4H-SiC, O$_{\mathrm{C}}$-H$_{\mathrm{i}}$ complex, 4H polytype, charge -1, on the C site with 4 Si at 1.89 Å, atom: C with 4 Si at 1.84 to 1.89 Å, 2.3 Å from the defect; r2SCAN; Bader charge of C (ground state) -2.73 e; change in the Bader charge of C (from the perfect crystal) 0.00 e
adsorbate-free Ru(0001), C atom (bonded to O and 2 C, and to Ru of the surface; one of 2 alike) of intact adsorbed 2,2,6,6-tetramethyl-3,5-heptanedione (enol), adsorbed at an areal density of 0.63/nm²; r2SCAN on r2SCAN+rVV10 geometries; Bader charge of C (ground state) 0.45 e; Bader charge of C (with the core hole, counting its charge) -0.53 e; adsorbate's gain of Bader electrons with the core hole (which overstates the charge transfer) 0.90; range of the initial-state C 1s shifts over the like atoms (highest less lowest) 0.28 eV
adsorbate-free Ta(110), C atom (bonded to 3 H and Si; one of 3 alike) of intact adsorbed SiMe3Cl, adsorbed at an areal density of 0.81/nm²; r2SCAN on r2SCAN+rVV10 geometries (remark: at best metastable, as a reacted form is lower; the hole is probably overscreened in this small cell; a charge-transfer final state, so the main line may lie higher); Bader charge of C (with the core hole, counting its charge) -1.47 e; adsorbate's gain of Bader electrons with the core hole (which overstates the charge transfer) 0.47
bare W(110), C atom (bonded to 3 H and C) of intact adsorbed BuSH, coverage 0.88 per nm²; r2SCAN on r2SCAN+rVV10 geometries (remark: at best metastable, as a reacted form is lower); Bader charge of C (ground state) 0.03 e
Ge(100)-(2×1) with every dimer capped by one OH and one H, the OH groups aligned on one side of the row, C atom (in C2H4; bonded to 2 H and C, and to Ge of the surface; one of 2 alike) of reacted C2H4 (inserted into a surface Ge-Ge bond), adsorbed at an areal density of 0.78/nm²; r2SCAN on r2SCAN+rVV10 geometries (remark: other products may be lower); Bader charge of C (ground state) -0.26 e; Bader charge of C (with the core hole, counting its charge) -1.18 e; adsorbate's gain of Bader electrons with the core hole (which overstates the charge transfer) 0.59; range of the initial-state C 1s shifts over the like atoms (highest less lowest) 0.06 eV
amorphous HfO2 with 6.7 OH per nm², C atom (bonded to 2 H, N and C) of intact adsorbed HNEtMe, coverage 0.84 per nm²; r2SCAN on r2SCAN+rVV10 geometries (remark: one small patch, and a learned potential made the glass); Bader charge of C (ground state) 0.38 e; Bader charge of C (with the core hole, counting its charge) -0.77 e; adsorbate's gain of Bader electrons with the core hole (which overstates the charge transfer) 0.11
Ir(111)-(2×2)-O (θ = 1/4, fcc sites), C atom (bonded to 3 H and C; one of 3 alike) of intact adsorbed tBuOH, adsorbed at an areal density of 0.98/nm²; r2SCAN on r2SCAN+rVV10 geometries (remark: the hole is probably overscreened in this small cell); Bader charge of C (with the core hole, counting its charge) -1.10 e; adsorbate's gain of Bader electrons with the core hole (which overstates the charge transfer) 0.22
bare Rh(111), C atom (in C5H7O2; bonded to O and 2 C, and to Rh of the surface; one of 2 alike) of the adsorbed product of the step Cu(acac)2 → Cu(acac)* + acac*, coverage 1.01 per nm²; r2SCAN on r2SCAN+rVV10 geometries (remark: the product may have lower forms); Bader charge of C (ground state) 0.50 e; Bader charge of C (with the core hole, counting its charge) -0.49 e; adsorbate's gain of Bader electrons with the core hole (which overstates the charge transfer) 0.99; range of the initial-state C 1s shifts over the like atoms (highest less lowest) 0.34 eV
clean C54-TiSi$_2$(001) slab, C atom (bonded to 3 H and N; one of 4 alike) of intact adsorbed Hf(NEtMe)4, adsorbed at an areal density of 0.64/nm²; r2SCAN on r2SCAN+rVV10 geometries (remark: the thin slab distorts; the surface is metastable, as it has a lower form); Bader charge of C (ground state) 0.31 e; Bader charge of C (with the core hole, counting its charge) -0.82 e; adsorbate's gain of Bader electrons with the core hole (which overstates the charge transfer) 0.49; range of the initial-state C 1s shifts over the like atoms (highest less lowest) 0.48 eV
(0001) face of beta-Si$_3$N$_4$ bearing 6.0 OH and 6.0 NH species per square nanometre, C atom (in C12H33N4Zr; bonded to 3 H and N; C-N 1.45 Å) of reacted Zr(NEtMe)4 (turned into C12H33N4Zr (with H from the slab, on O)), adsorbed at an areal density of 0.67/nm²; r2SCAN on r2SCAN+rVV10 geometries (remark: the surface is metastable, as it has a lower form; other products may be lower); Bader charge of C (ground state) 0.36 e; Bader charge of C (with the core hole, counting its charge) -0.75 e; adsorbate's gain of Bader electrons with the core hole (which overstates the charge transfer) 0.08
Si$_{0.5}$Ge$_{0.5}$(100) with Si–OH and Ge–H on every dimer, alternating sides along the dimer row, C atom (bonded to 3 H and N; one of 8 alike) of intact adsorbed Hf(NMe2)4, adsorbed at an areal density of 0.82/nm²; r2SCAN on r2SCAN+rVV10 geometries (remark: one random arrangement of the alloy; at best metastable, as a reacted form is lower); Bader charge of C (ground state) 0.37 e; Bader charge of C (with the core hole, counting its charge) -0.76 e; adsorbate's gain of Bader electrons with the core hole (which overstates the charge transfer) 0.12; range of the initial-state C 1s shifts over the like atoms (highest less lowest) 0.76 eV
Cl/Si(100)-(2×1) (1 ML, one Cl per dimer atom), C atom (bonded to 2 H, and to Cl and Si of the surface) of intact adsorbed CH2, adsorbed at an areal density of 0.85/nm²; r2SCAN on r2SCAN+rVV10 geometries (remark: at best metastable, as a reacted form is lower; less sure, as electrons probably drifted into a level that the hole pulls down); Bader charge of C (with the core hole, counting its charge) -1.08 e; adsorbate's gain of Bader electrons with the core hole (which overstates the charge transfer) 0.77
clean InP(110), C atom (in CH3; bonded to 3 H, and to In of the surface) of the adsorbed product of the step AlMe3 → AlMe2* + Me*, adsorbed at an areal density of 0.68/nm²; r2SCAN on r2SCAN+rVV10 geometries (remark: the product may have lower forms); Bader charge of C (ground state) -0.28 e; Bader charge of C (with the core hole, counting its charge) -1.21 e; adsorbate's gain of Bader electrons with the core hole (which overstates the charge transfer) 0.44
(111) face of TiN with a full O adlayer, one-third H-capped, occupying the positions of the missing next N layer, C atom (in a molecule with no bond to the surface; bonded to 3 H and O) of intact adsorbed MeOH, adsorbed at an areal density of 1.08/nm²; r2SCAN on r2SCAN+rVV10 geometries (remark: an idealized termination; the hole is probably overscreened in this small cell; a charge-transfer final state, so the main line may lie higher); Bader charge of C (with the core hole, counting its charge) -0.62 e; adsorbate's gain of Bader electrons with the core hole (which overstates the charge transfer) 0.44
α-cristobalite SiO$_2$(101) surface with 4.9 single silanol groups per nm², C atom (in C9H17N2O3Zr; bonded to 3 H and N; one of 4 alike) of the adsorbed product of the step O-Zr(C5H5)(NMe2)2* + O3 → O-Zr(NMe2)2(C5H5O3)* (earlier: ZrCp(NMe2)3 binds at O-H and loses NMe2 as HNMe2), adsorbed at an areal density of 0.61/nm²; r2SCAN on r2SCAN+rVV10 geometries (remark: the product may have lower forms); Bader charge of C (ground state) 0.27 e; Bader charge of C (with the core hole, counting its charge) -0.76 e; adsorbate's gain of Bader electrons with the core hole (which overstates the charge transfer) 0.08; range of the initial-state C 1s shifts over the like atoms (highest less lowest) 0.29 eV
bare Al(111), C atom (bonded to 3 F and C; one of 2 alike) of intact adsorbed hexafluoroacetylacetone (enol), coverage 0.91 per nm²; r2SCAN on r2SCAN+rVV10 geometries; Bader charge of C (ground state) 1.82 e; Bader charge of C (with the core hole, counting its charge) 0.78 e; adsorbate's gain of Bader electrons with the core hole (which overstates the charge transfer) 0.56; range of the initial-state C 1s shifts over the like atoms (highest less lowest) 0.22 eV